DFT results

We ran r2SCAN+D4 on MoS8 (P-1, triclinic) and found that its mean surface energy of the equilibrium shape is 0.28 J/m², its share of the equilibrium shape on its main form of face is 71 %, its flatness of the equilibrium shape is 4.64, its elongation of the equilibrium shape is 1.04 and its formation energy of a 5 nm particle is -0.220 eV per atom.

When a neutral Ni vacancy in Tm15Co16Ni17 (F-43m) (Ni-rich) is calculated with r2SCAN, the defect formation energy is 0.03 eV.

We ran r2SCAN on the (101) surface of Ga2IrO6 (Pnnm) and found that its work function is 6.90 eV.

When La3Nb2N6 (I4/mmm) is calculated with r2SCAN, the shear modulus is 83 GPa and the Young's modulus is 214 GPa.

We ran HSE06 on Ti16Ge8O47Te (P1, triclinic) and found that its volume is 19.9 Å³/atom.

When AlGaNi2 (P4/mmm, tetragonal) is calculated with r2SCAN, the shear modulus is 68 GPa and the Young's modulus is 182 GPa.

We ran r2SCAN on the (110) surface of CuBS2 (I-42d) and found that its surface energy is 0.36 J/m2.

We ran r2SCAN+rVV10 on K (Im-3m) and found that its net moment is 0.00 μB/atom.

We ran band alignment (HSE06, as a correction to r2SCAN) on the (100) surface of Sr5LaAlHf3Ge2O18 (C2) (against: GaN) (remark: about 1.2 eV more on a face of like energy) and found that its barrier for electrons from GaN by HSE06 is 2.14 eV.

We ran r2SCAN on O in dilute solid solution in TaLu4C4 (C2/m, monoclinic) and found that its heat of solution of O on C's site is -6.92 eV, its heat of solution of O on C's site at saturation is -0.31 eV and its change of volume by one atom of O on C's site is -2.6 Å³.

We ran r2SCAN on Y3Ge5 (P-62c) and found that its bulk modulus is 82 GPa.

We ran r2SCAN on Pd7AgO12 (P2/m, monoclinic) and found that its largest atomic moment is 0.25 μB, its magnetisation is 0.00 T, its size of the spin polarisation at Fermi level is 0.00 % and its lead of parallel spins over the best other order is -9 meV per magnetic atom.